Calculated properties

NbGaF6 (P312); PBEsol (remark: doubtful); average volume per atom: 18.6 Å³/atom
Ba4La2AlInO2 (I4/mmm); MACE-MPA-0 (machine-learned potential); E_f: -1.19 eV atom⁻¹
FeGa2 (Pmmm, No. 47); PBEsol; vL (polycrystal): 5.381 km s⁻¹; transverse elastic wave velocity in the polycrystal: 3.017 km s⁻¹; Debye temperature ΘD from the average sound velocity: 407.4 K
Cd3ZnS3Te (Pm, No. 6), under biaxial strain of -0.5% in the (010) plane; PBEsol; min. optical phonon freq. at Γ (imag. as negative): 40.04 cm^-1
RbYS2 (P63/mmc, No. 194); HSE06; min. optical phonon freq. at Γ (imag. as negative): 45.35 cm^-1
CuPt4 (I4/m, No. 87), under biaxial strain of +1.6% in the (001) plane; MEAM (force field); strain-induced change in total energy: 3.557 meV/atom; average in-plane stress (σxx + σyy)/2 (tensile > 0): 2.385 GPa
HgGa4P4Se (R3m, No. 160), under biaxial strain of -0.75% in the (0001) plane; PBEsol; min. optical phonon freq. at Γ (imag. as negative): 22.46 cm^-1
Mg2Ga2S5 (P-3m1, No. 164); LDA; average volume per atom: 19.4 Å³/atom
LaLiOSe (P4/nmm, No. 129); PBEsol; elastic stiffness constant C13: 38.50 GPa; elastic stiffness constant C33: 80.50 GPa; elastic stiffness constant C44: 35.96 GPa; isotropic Poisson ratio (VRH): 0.240; vL (polycrystal): 4.621 km s⁻¹; transverse elastic wave velocity in the polycrystal: 2.701 km s⁻¹
Ti2Bi (I4/mmm, No. 139), under biaxial strain of +1% in the (100) plane; PBEsol; average volume per atom: 19.8 Å³/atom
Hf2TiPt9 (P-3m1), -2.25% biaxial strain in the (0001) plane; HSE06; electronic DOS in a window of about ±0.4 eV centered on the Fermi energy: 0.269 states/eV per atom; strain-induced change in total energy: 26.71 meV/atom; average in-plane stress (σxx + σyy)/2 (tensile > 0): -12.93 GPa
In7N3Sb4 (R3), at 2 GPa; HISS+SOC; average volume per atom: 23.4 Å³/atom